{"formula": "SrMg2N2", "sg": "P-3m1", "case": "(11-20) surface, 7.3 Å film", "xc": "rSCAN", "E_vac − E_VBM [eV]": 3.53}
{"formula": "rutile hafnia", "case": "(001) facet, 4.8 Å thick film", "xc": "HSE03", "E_vac − E_VBM [eV]": 5.64}
{"formula": "hexagonal gallium(III) phosphide", "case": "(10-10) facet, 6.6 Å thick film", "xc": "rSCAN", "E_vac − E_VBM [eV]": 5.65, "expt.": "GaP (F-43m): ionisation energy 6.05 eV"}
{"formula": "lithium bismuthate", "sg": "R-3c", "case": "(11-20) facet, 5.5 Å thick film", "xc": "LDA", "E_vac − E_VBM [eV]": 7.12}
{"formula": "ordered PdTe0.5Se1.5", "sg": "P21", "case": "(100) facet, 18.2 Å thick film", "xc": "r²SCAN", "E_vac − E_VBM [eV]": 4.91}
{"formula": "MoSTe", "case": "sheet", "xc": "r2SCAN+D3(BJ)", "remark": "doubtful", "E_vac − E_VBM [eV]": 6.05}
{"formula": "SnAg2BaS4", "sg": "I222", "case": "(001) facet, 8.3 Å thick film", "xc": "HSE06@PBE", "E_vac − E_VBM [eV]": 6.04}
{"formula": "tin(II) telluride", "sg": "R-3m", "case": "2D sheet, 1L", "xc": "GGA-PBEsol", "E_vac − E_VBM [eV]": 4.55}
{"formula": "GaIn5As6", "sg": "Cm", "case": "(010) facet, 19.5 Å thick film", "xc": "r²SCAN", "E_vac − E_VBM [eV]": 5.05}
{"formula": "Si2N2O", "case": "(110) film, about 14 Å thick, with As for the outermost N", "xc": "LDA", "E_vac − E_VBM [eV]": 5.68}
{"formula": "ilmenite-type MgSnO3", "sg": "R-3", "case": "(0001) surface, 4.7 Å film", "xc": "GGA-PBEsol", "E_vac − E_VBM [eV]": 5.63}
{"formula": "ZrNCl", "sg": "R-3m", "case": "sheet, 1 layer", "xc": "HSE", "E_vac − E_VBM [eV]": 7.33}
{"formula": "rutile magnesium fluoride", "case": "(001) facet, 13.7 Å thick film", "xc": "rVV10", "E_vac − E_VBM [eV]": 7.95}
{"formula": "cadmium(II) chloride", "sg": "R-3m", "case": "2D sheet, 1L", "xc": "PBEsol+D3(BJ)", "E_vac − E_VBM [eV]": 7.74}
{"formula": "ordered B2CSe0.5S0.5", "case": "2D sheet", "xc": "revTPSS", "remark": "doubtful", "E_vac − E_VBM [eV]": 4.17}
{"formula": "B1 table salt", "case": "(001) facet, 8.4 Å thick film", "xc": "PBE0@PBE", "E_vac − E_VBM [eV]": 8.12, "expt.": "NaCl (Fm-3m): ionisation energy 8.54 eV (photoelectric threshold)"}
{"formula": "ZnHgMgTe3", "sg": "P3m1", "case": "(11-20) facet, 9.0 Å thick film", "xc": "PBE+D3", "E_vac − E_VBM [eV]": 5.26}
{"formula": "θ-Al2O3", "sg": "C2/m", "case": "(001) surface, 10.9 Å film", "xc": "GGA-PBEsol", "E_vac − E_VBM [eV]": 6.65}
{"formula": "9R-zinc sulphide", "sg": "R3m", "case": "(11-20) facet, 7.5 Å thick film", "xc": "HSE", "E_vac − E_VBM [eV]": 6.83, "expt.": "ZnS (phase not stated): ionisation energy 7.5 eV"}
{"formula": "YbNaS2", "sg": "R-3m", "case": "(11-20) facet, 5.8 Å thick film", "xc": "HSE", "remark": "4f levels left out", "E_vac − E_VBM [eV]": 5.21}
{"formula": "lithium iodide", "sg": "Fm-3m", "case": "(001) facet, 8.9 Å thick film", "xc": "LDA", "E_vac − E_VBM [eV]": 6.19, "expt.": "LiI (Fm-3m): ionisation energy 7.3 eV (photoemission threshold)"}
{"formula": "B4 magnesia", "case": "(11-20) facet, 13.2 Å thick film", "xc": "r²SCAN", "E_vac − E_VBM [eV]": 5.87, "expt.": "MgO (Fm-3m): ionisation energy 6.7 eV (MIES)"}
{"formula": "arsenic tritelluride", "case": "2D sheet", "xc": "r²SCAN", "E_vac − E_VBM [eV]": 5.08}
{"formula": "molybdenum dibromide dioxide", "sg": "Cc", "case": "2D sheet, 1L", "xc": "HSE06@PBE", "E_vac − E_VBM [eV]": 7.62}